According to r²SCAN, Pb3Ge7 in R3m has a density of states within about 0.2 eV of the Fermi energy of 0.258 states/eV per atom.
According to r²SCAN+SOC, Cu2Ti in Cmcm has a density of states within about 0.2 eV of the Fermi energy of 0.511 states/eV per atom.
At the PBEsol+SOC level, SnGe4C in I-4m2 (+1.5% biaxial strain in the (001) plane) (remark: doubtful: the average over energy may be far from the value at the Fermi level itself, and can even change the other way) shows a density of states within about 0.2 eV of the Fermi energy of 0.210 states/eV per atom.
According to GGA-PBEsol, Mn2CoGa in F-43m (+1.6% biaxial strain in the (111) plane) (remark: doubtful) has a density of states within about 0.2 eV of the Fermi energy of 0.312 states/eV per atom, a Fermi velocity averaged over the Fermi surface of 1.707 10⁵ m/s, a spin polarisation in the vicinity of the Fermi level of 79.59 %, a maximum spin magnetic moment on a single atom of 2.667 μ_B, a ΔE vs. the undeformed cell of 7.606 meV per atom and a mean in-plane stress (negative in compression) of 6.487 GPa.
At the TM level, Gd3ScS in Pm-3m shows a density of states within about 0.2 eV of the Fermi energy of 1.500 states/eV per atom, a spin polarisation in the vicinity of the Fermi level of -23.17 % and a maximum spin magnetic moment on a single atom of 6.938 μ_B.
According to r²SCAN, TiMoCu in P4/nmm (+0.75% biaxial strain in the (100) plane) has a density of states within about 0.2 eV of the Fermi energy of 0.493 states/eV per atom, a ħω_p (directional average) of 4.535 eV, an orientation-averaged ρλ product of 11.86 10⁻¹⁶ Ω m², a ΔE vs. the undeformed cell of 1.719 meV per atom and a mean in-plane stress (negative in compression) of 2.404 GPa.
At the HSE level, HfPtPdCu in I-4m2 (+2.4% biaxial strain in the (001) plane) shows a density of states within about 0.2 eV of the Fermi energy of 0.324 states/eV per atom, a Fermi velocity averaged over the Fermi surface of 6.491 10⁵ m/s and a mean in-plane stress (negative in compression) of 4.581 GPa.
At the LDA level, Hf2TaSe4Te2 in P3m1 (+1% uniaxial strain along [1-100], other dimensions held) shows a density of states within about 0.2 eV of the Fermi energy of 0.396 states/eV per atom.
According to HSE, AgCu2Zn4 in I4/mmm (on the lattice of MgCu2Zn4) has a density of states within about 0.2 eV of the Fermi energy of 0.207 states/eV per atom.
At the r²SCAN+SOC level, CrIr3 in Pm-3m (-1.5% biaxial strain in the (110) plane) shows a density of states within about 0.2 eV of the Fermi energy of 0.664 states/eV per atom, a maximum spin magnetic moment on a single atom of 2.392 μ_B and a max. abs. orbital moment on a single atom of 0.084 μ_B.
According to HSE, PtGaSi in P4/nmm has a density of states within about 0.2 eV of the Fermi energy of 0.303 states/eV per atom.
According to HSE, Ti2W2GeSi in P4mm has a density of states within about 0.2 eV of the Fermi energy of 0.521 states/eV per atom.
According to HSE, Ta5Hg in P4/mmm has a density of states within about 0.2 eV of the Fermi energy of 0.958 states/eV per atom.
At the r²SCAN level, MgHgS2 in I41/amd shows a density of states within about 0.2 eV of the Fermi energy of 0.137 states/eV per atom.
According to TM, LaNiRuSn2 in I-4m2 has a density of states within about 0.2 eV of the Fermi energy of 0.659 states/eV per atom.
At the optB88-vdW level, Nb8Ir in I4/mmm shows a density of states within about 0.2 eV of the Fermi energy of 0.846 states/eV per atom.
At the HSE level, Ca2P in Pnnm shows a density of states within about 0.2 eV of the Fermi energy of 0.643 states/eV per atom.
At the r²SCAN level, TiRhCuGa in F-43m (+2.4% biaxial strain in the (111) plane) shows a density of states within about 0.2 eV of the Fermi energy of 0.760 states/eV per atom, a Fermi velocity averaged over the Fermi surface of 3.001 10⁵ m/s, a ΔE vs. the undeformed cell of 14.88 meV per atom and a mean in-plane stress (negative in compression) of 6.897 GPa.
At the WC level, TiNiCo5 in P4/mmm (on the lattice of TiNiPt5) (remark: doubtful) shows a density of states within about 0.2 eV of the Fermi energy of 1.642 states/eV per atom, a spin polarisation in the vicinity of the Fermi level of -82.97 % and a maximum spin magnetic moment on a single atom of 1.661 μ_B.
According to LDA, C11b Cr2Al in I4/mmm has a density of states within about 0.2 eV of the Fermi energy of 0.830 states/eV per atom and a Fermi velocity averaged over the Fermi surface of 2.794 10⁵ m/s.
At the MS0 level, ZrRuGa in P-62m shows a density of states within about 0.2 eV of the Fermi energy of 0.273 states/eV per atom.
According to N12, TiMo2Ru in F-43m (at 9 GPa) (remark: doubtful) has a density of states within about 0.2 eV of the Fermi energy of 0.599 states/eV per atom.
At the LDA level, Ta4Nb3Ti in P4/mmm shows a density of states within about 0.2 eV of the Fermi energy of 1.640 states/eV per atom.
According to rev-vdW-DF2, Ti2Ru in Cmcm has a density of states within about 0.2 eV of the Fermi energy of 0.808 states/eV per atom.